{"formula": "GaN", "sg": "P63mc", "case": "wurtzite structure, in compression along [2-1-10], other stresses relaxed", "xc": "r²SCAN", "(V − V0)/V0 at 12% strain in compression [%]": -7.2, "(V − V0)/V0 at 14% strain in compression [%]": -8.7}
{"formula": "Al(CH2CHCH2)(N(CH3)2) adsorbed on Al/Ir-terminated IrAl(110)", "xc": "rev-vdW-DF2", "Bader net charge Q_ads [e]": 0.43, "work function change upon adsorption at one adsorbate per 1.02 nm² [eV]": -1.18, "highest harmonic wavenumber of the adsorbate [cm^-1]": 3077}
{"formula": "O-site N dopant in amorphous InGaZnO (In/Ga/Zn = 1/2/1)", "case": "on a host O site, original nearest neighbours Ga (1.82 Å), Ga (1.90 Å) and In (2.20 Å)", "xc": "DD-PBE0", "remark": "a learned potential made the glass; not checked against measurements, and a related check on crystals missed; a single hole may be bound too weakly; one site in one model", "(+1/0) thermodynamic transition level below the conduction band edge [eV]": 1.45, "(0/-1) thermodynamic transition level below the conduction band edge [eV]": 1.49, "(+1/0) thermodynamic transition level above the valence band edge [eV]": 2.36, "(0/-1) thermodynamic transition level above the valence band edge [eV]": 2.33}
{"formula": "gas-phase dissociative ionization e⁻ + Ni(CO)3(SMe2) → Ni(CO)2(SMe2) + CO⁺ + 2 e⁻", "xc": "ωB97M-V//ωB97X-D3(BJ)", "remark": "not checked against measurements", "thermodynamic threshold (T = 0 K) [eV]": 15.16}
{"formula": "HF-exposed hydroxylated m-HfO2(001) (starting surface 7.6 bridging OH/nm², HF uptake 1.9 per nm²)", "case": "A = 1.05 nm² per surface cell", "xc": "r2SCAN+rVV10", "remark": "from a provisional projection", "mean ICOHP per F–Hf bond, added F with 1 Hf neighbours [eV]": -5.83, "ICOBI_avg (F–Hf) for added F with 1 F–Hf bonds": 0.65}
{"formula": "supported Au_4 cluster on a single layer of WS2", "case": "most stable configuration found, no reaction with the surface", "xc": "r2SCAN+rVV10", "remark": "this method missed its lab check", "cluster binding energy per atom vs. separated adatoms on the surface (positive = bound) [eV]": 1.33, "detachment energy of one atom to an isolated adatom [eV]": 2.13, "energy per atom relative to the bulk metal [eV]": 1.53, "average energy per atom needed to remove all atoms of the cluster from the surface to vacuum as free atoms [eV]": 2.29, "E_frag (2 + 2 atoms, fragments adsorbed) [eV]": 1.26}
{"formula": "aqueous [Si(H3SiO4)2(OH)2]", "case": "tetrahedral, singlet, ligand bound by 2 O, protonated at O ×6; ligand, in any protonation state: silicate", "xc": "ωB97M-V/SMD//B3LYP-D4 with no outer waters", "IAO partial charge of Si [e]": 1.98, "average charge of one H3SiO4 ligand from intrinsic atomic orbital analysis [e]": -0.51, "IAO group charge averaged over the hydroxide ligands [e]": -0.48, "charge of the most positive hydrogen atom in the intrinsic atomic orbital basis [e]": 0.431}
{"formula": "amorphous SiO2 with 4.1 OH/nm²", "case": "isopropoxodimethylaluminium adsorbed on a full inhibitor layer of (dimethylamino)trimethylsilane (bound by SiMe3(NMe2) + H* → SiC3H9* + C2H7N; 2.8 per nm²), slab cell with a surface area of 1.45 nm²", "xc": "optB88-vdW//r2SCAN+rVV10", "remark": "not checked against measurements; one patch of a glass that a learned potential made; the slab has a lower form", "molecular adsorption energy, E(surface + molecule) − E(surface) − E(molecule) [eV]": -0.81}
{"formula": "gaseous MoF4Cl2", "case": "name: dichlorotetrafluoromolybdenum", "xc": "PBE0-D3(BJ)//ωB97X-D3(BJ)", "remark": "not checked against measurements", "vertical IP [eV]": 12.32, "adiabatic IE [eV]": 11.01, "electron affinity (vertical) [eV]": 4.13, "adiabatic electron affinity Eea [eV]": 4.47, "vertical electron detachment energy of the anion [eV]": 4.73}
{"formula": "bilayer of MoSSe (S-Mo-Se from the bottom) sliding from AbA BaB to AbA CbC stacking", "case": "registry given bottom first, anions in caps", "xc": "r2SCAN+rVV10", "remark": "not checked against measurements", "magnitude of the electrostatic potential step across a lone MoSSe layer on this lattice [V]": 0.741, "electrostatic potential step change (top − bottom, in vacuum) [mV]": -18.3, "switchable P_2D (half the absolute change in vertical dipole per area) [pC/m]": 0.081, "interlayer binding energy for AbA BaB stacking [meV/Å^2]": 21.81, "sliding energy barrier from AbA BaB stacking [meV per unit cell]": 22.44, "barrier height per area ΔE/A for sliding out of AbA BaB stacking [meV/Å^2]": 2.475}
{"formula": "zinc-blende InP", "case": "magnesium incorporated on the indium sublattice (MgIn), charge state -1, free-carrier scattering neglected, defect concentration 1 × 10²⁰ cm⁻³", "xc": "r2SCAN + T-matrix and Boltzmann transport", "remark": "this method missed its lab check on dopants that give free carriers; the defect's scattering is probably a little low; the change in the bonds probably reaches beyond the atoms calculated", "avg. phonon-defect relaxation rate 1/τ_def (f = 0.5 THz) [ns⁻¹]": 0.042, "avg. phonon-defect relaxation rate 1/τ_def (f = 1 THz) [ns⁻¹]": 0.74, "avg. phonon-defect relaxation rate 1/τ_def (f = 1.5 THz) [ns⁻¹]": 5.5, "avg. phonon-defect relaxation rate 1/τ_def (f = 2 THz) [ns⁻¹]": 25, "avg. phonon-defect relaxation rate 1/τ_def (f = 3 THz) [ns⁻¹]": 100}
{"formula": "Al-terminated CsCl-type RuAl(100) with 7.7 O atoms per nm², deposited at random and annealed", "case": "sample-averaged (N = 2), 142 Å² surface area per cell", "xc": "r²SCAN", "remark": "not checked against measurements; a wider cell would probably scatter more", "fraction of reflected electrons with conserved in-plane wavevector": 0.33, "share of reflected electrons that change band": 0.35}